formula	space group	system	functional	result
trigonal In2CuNi2	P-3m1	-3% biaxial strain in the (0001) plane	MGGAC	electronic density of states near the Fermi level (within about 0.2 eV) 0.546 states/eV per atom
TaTi4W5	P4/mmm	-	DFT (PBEsol)	electronic density of states near the Fermi level (within about 0.2 eV) 1.422 states/eV per atom; stiffness matrix element C11 278.8 GPa; stiffness matrix element C12 174.5 GPa; stiffness matrix element C13 183.9 GPa; stiffness matrix element C33 280.8 GPa; stiffness matrix element C44 49.22 GPa
trigonal HfWSi3C5	P3m1	-	GAM	electronic density of states near the Fermi level (within about 0.2 eV) 0.327 states/eV per atom
chromium gallium carbide MAX phase	-	+2% uniaxial strain along [0001]	TM	electronic density of states near the Fermi level (within about 0.2 eV) 0.768 states/eV per atom; strain energy 3.722 meV per atom; tension-positive uniaxial stress 5.510 GPa
RhNiAgAl3	Amm2	-	BEEF-vdW	electronic density of states near the Fermi level (within about 0.2 eV) 0.372 states/eV per atom
Nb3Au2	I4/mmm	+0.5% biaxial strain in the (001) plane	DFT (r2SCAN)	electronic density of states near the Fermi level (within about 0.2 eV) 0.646 states/eV per atom; strain energy 0.694 meV per atom; mean in-plane normal stress in the tension-positive convention 1.415 GPa
Ti2HfMoC4	C2/m	+1.5% biaxial strain in the (001) plane, other dimensions held	DFT (PBEsol)	electronic density of states near the Fermi level (within about 0.2 eV) 0.336 states/eV per atom; strain energy 10.01 meV per atom; mean in-plane normal stress in the tension-positive convention 9.831 GPa
Hf5In3	Cmmm	-	DFT-LDA	electronic density of states near the Fermi level (within about 0.2 eV) 0.701 states/eV per atom